First-principles data

[MACE-MPA-0 (machine-learned potential)] orthorhombic Fe₃Co₂Ni₇ (Pmm2), (001)-plane biaxial strain: +3.6%: strain energy per atom = 19.34 meV per atom, average in-plane normal stress (+ tensile, − compressive) = 7.033 GPa
[PBE+U+SOC] trigonal LiCuIBr (P3m1) (remark: without LO-TO splitting): ω_max(Γ) = 268 cm^-1
[MACE-MPA-0 (machine-learned potential)] rhombohedral Zr₄Ti₂NbN₇ (R-3m), (0001)-plane biaxial strain: +0.5%: V/N = 11.3 Å^3/atom
[MACE-MPA-0 (machine-learned potential)] NaAuTe (P63/mmc), +0.5% uniaxial strain along [0001] (remark: without LO-TO splitting): ω_max(Γ) = 142 cm^-1
[DFT (r2SCAN)] NbC (P63/mmc), at 10 GPa: near-Fermi-level density of states (DOS, window half-width ≈ 0.2 eV) = 0.415 states/eV per atom, average electron speed at the Fermi level = 6.329 10⁵ m/s
[LDA (VWN)] monoclinic ordered ZrW₀.₅Mo₀.₅N₂ (Cm), (001)-plane biaxial strain: +1%: near-Fermi-level density of states (DOS, window half-width ≈ 0.2 eV) = 0.309 states/eV per atom
[WC] Y3Sc2InSb6 (P3m1) (remark: doubtful: it includes the strain energy of another functional's geometry): formation energy = -0.88 eV per atom
[DFT (PBEsol)] trigonal Cu₂OSe (P3m1): calculated density = 6.280 g/cm3, mean nearest-neighbor separation = 2.016 Å, lattice parameter a = 3.564 Å, cell parameter along the c axis = 16.02 Å, mean radius of the first coordination shell around the oxygen site = 2.033 Å
[PBE+rVV10L] tetragonal ordered CdS₀.₅Se₀.₅ (P-4m2), (001)-plane biaxial strain: -1.2%: hole effective mass (harmonic mean over directions) = 0.191 m₀
[DFT (PBE)] wurtzite mercuric sulfide (P6₃mc), lattice fixed to that of CdS: lowest optical phonon frequency at Γ (imaginary shown as negative) = 21.55 cm^-1
[DFT (PBE)] Mn2Ir4HgGe (R-3m), +3% biaxial strain in the (0001) plane: lattice parameter a = 4.510 Å, cell parameter along the c axis = 21.18 Å, calculated density = 15.38 g/cm3, mean nearest-neighbor separation = 2.558 Å, shortest center-to-vertex distance in the Mn coordination polyhedron = 2.582 Å, longest Mn bond length in the first coordination shell = 3.191 Å
[DFT (r2SCAN)] cubic Ca₃SiO (Pm-3m): calculated density = 2.616 g/cm3, mean nearest-neighbor separation = 2.549 Å, lattice parameter a = 4.707 Å, mean bond length between the Si site and its 12 nearest neighbours = 3.329 Å